Computed values

We ran r²SCAN+rVV10 on a neutral Si-on-Mn antisite in LaMn2BSi2 in P4/mmm (24-atom cell) and found that its density of states N(E) averaged over approximately E_F ± 0.4 eV is 0.411 states/eV per atom, its spin polarization near the Fermi level is -12.06 %, its net spin magnetisation per cell is 17.78 μB and its largest atomic spin magnetic moment is 2.782 μB.

We ran HSE06 on a RhPt2Bi4(001) slab in C2/m, no. 12 (slab thickness = 18.2 Å) (remark: doubtful: it includes the strain energy of another functional's geometry) and found that its surface energy is 1.03 J m⁻².